SnPbP2 [P2/c], 2 + 2 superlattice by DFT-PBE -> mean Sn–neighbor distance (3 nearest neighbors) 2.675 Å, mean Pb–neighbor distance (3 nearest neighbors) 2.798 Å